Computed values

PBEsol+DMFT run on lanthanum rhodium oxide (LaRh₂O₆) (P-31m), (10-10) in-plane biaxial strain of +2.4% finished: computed energy band gap = 0.00 eV
DFT-PBEsol run on Co-Ag-Al compound Co₂Ag₃Al₃ (P4/mmm), at p = 7.5 GPa finished: total magnetic moment per atom = 0.09 μB/atom
DFT-r2SCAN run on Rh4Co4Hg4Al3Ga (P-43m), at 6 GPa finished: total magnetic moment per atom = 0.31 μB/atom
DFT-HSE06 run on Mg3P2 (C2/m), -1.6% biaxial strain in the (001) plane finished: computed energy band gap = 2.03 eV; vs observed: unstrained Mg3P2 (Ia-3): band gap = 1.6 eV (approximate value)
DFT-HSE06 run on lead yttrium niobium oxide (Pb₂YNbO₆) (C2/m), +2.4% biaxial strain in (001), no Poisson relaxation finished: computed energy band gap = 3.21 eV
DFT-HSE06 run on TiNb2WCo2 (I4mm), +3% biaxial strain in the (001) plane finished: density of states N(E) averaged over approximately EF ± 0.4 eV = 0.737 states/eV per atom, strain energy per atom = 36.98 meV atom⁻¹, mean in-plane stress σ∥ (positive = tensile) = 12.90 GPa
PBEsol+DMFT run on ruthenium iridium oxide (RuIrO₄) (Pmn2₁), (001) in-plane biaxial strain of +1.2% finished: computed energy band gap = 0.00 eV
PET-OMat-S (machine-learned potential) run on sodium praseodymium ruthenium hydride (NaPrRuH₆) (F-43m) finished: mean atomic volume = 10.6 Å^3/atom